Formula; Space group; System; Functional; Substitution energy [eV]
wolframite InTaO4; P2/c; Ge substituting for In, 1 in 4; r²SCAN; 2.55